Computed values

CoGaGe (cobalt gallium germanide) [P4/nmm] by BEEF-vdW → density of states within about 0.2 eV of the Fermi level 0.365 states/eV per atom, spin polarisation near the Fermi level 26.30 %, largest spin moment on one atom 0.538 μB
intermetallic Co2Ni3 (101) surface [I4/mmm], thickness t = 9.7 Å by r²SCAN+rVV10 → density of states within about 0.2 eV of the Fermi level 0.839 states/eV per atom, spin polarisation near the Fermi level -63.47 %, largest spin moment on one atom 2.099 μB